Simulation summary

According to r2SCAN+U, Ni2PtO4 (space group P2221) has a magnetic moment per atom of 0.00 μB per atom.
According to DFT (r2SCAN), Ru4B (space group P63/mmc) has a magnetic moment per atom of 0.00 μB per atom.
At the DFT (r2SCAN) level, MnBe2 (space group Fd-3m) shows a magnetic moment per atom of 0.00 μB per atom.
At the DFT (r2SCAN) level, ZnGeO2 (space group Pna21) shows a magnetic moment per atom of 0.00 μB per atom.
At the r2SCAN+rVV10 level, Nb2MoO7 (space group C2/c) (remark: the magnetic order is undecided) shows a magnetic moment per atom of 0.20 μB per atom.
At the DFT (r2SCAN) level, HoTi2Al (space group P63/mmc) (remark: 4f moments left out; the magnetic order is undecided) shows a magnetic moment per atom of 0.19 μB per atom.
According to DFT (r2SCAN), YGa3Ge (space group Pnma) has a magnetic moment per atom of 0.00 μB per atom.
According to DFT (r2SCAN), RuNb2O6 (space group P21) has a magnetic moment per atom of 0.00 μB per atom.
At the DFT (r2SCAN) level, NiPd9Sn2 (space group P-3m1) shows a magnetic moment per atom of 0.14 μB per atom.
At the DFT (r2SCAN) level, MnGaO3 (space group Pnma) (remark: the magnetic order is undecided) shows a magnetic moment per atom of 0.80 μB per atom.
At the DFT (r2SCAN) level, Ba2SnGeO6 (space group Pnma) shows a magnetic moment per atom of 0.00 μB per atom.
According to DFT (r2SCAN), Cu2GeMoO6 (space group Ima2) has a magnetic moment per atom of 0.00 μB per atom.
According to hybrid DFT (HSE06), SnWO4 (space group Pnna) has a magnetic moment per atom of 0.00 μB per atom.
According to DFT (r2SCAN), Na4Sr4Ti3GeRu4O24 (space group P-43m) has a magnetic moment per atom of 0.00 μB per atom.
According to DFT (r2SCAN), Cr2Mn3H5 (space group P-3m1) has a magnetic moment per atom of 0.00 μB per atom.
According to DFT (r2SCAN), NaSrHgCdGeBi (space group P21/m) has a magnetic moment per atom of 0.00 μB per atom.
According to DFT (r2SCAN), Mo4B (space group P4/nbm) has a magnetic moment per atom of 0.00 μB per atom.
At the r2SCAN+rVV10 level, ScSbS3 (space group Pnma) shows a magnetic moment per atom of 0.00 μB per atom.
According to DFT (r2SCAN), Sc2B (space group P-3m1) (remark: the magnetic order is undecided) has a magnetic moment per atom of 0.00 μB per atom.
At the DFT (r2SCAN) level, Rb4SiO4 (rubidium orthosilicate) (space group I-4) shows a magnetic moment per atom of 0.00 μB per atom.
According to DFT (r2SCAN), LaCo14B2 (space group I4/mmm) (remark: the magnetic order is undecided) has a magnetic moment per atom of 0.00 μB per atom.
At the DFT (r2SCAN) level, Li2TaO3 (space group Pc) shows a magnetic moment per atom of 0.00 μB per atom.
At the DFT (r2SCAN) level, Sr2YBiSe5 (space group Cm) shows a magnetic moment per atom of 0.00 μB per atom.
According to DFT (r2SCAN), MnCo (space group Imma) has a magnetic moment per atom of 2.63 μB per atom.
According to DFT (r2SCAN), MgHfAl (space group P3) has a magnetic moment per atom of 0.00 μB per atom.
According to DFT (r2SCAN), CoZn (space group Pmma) has a magnetic moment per atom of 0.00 μB per atom.
According to r2SCAN+rVV10, ZnAl2SnO5 (space group I4mm) has a magnetic moment per atom of 0.00 μB per atom.
According to hybrid DFT (HSE06), pyrolusite (manganese dioxide) has a magnetic moment per atom of 0.00 μB per atom.
According to DFT (r2SCAN), NaCaAlIrO6 (space group P4/n) has a magnetic moment per atom of 0.00 μB per atom.
At the DFT (r2SCAN) level, BeB2O4 (space group P-1) shows a magnetic moment per atom of 0.00 μB per atom.
According to DFT (r2SCAN), Mn3CoAl10 (space group P63/mmc) has a magnetic moment per atom of 0.00 μB per atom.
At the DFT (r2SCAN) level, Zn2MoO5 (space group P21/c) shows a magnetic moment per atom of 0.00 μB per atom.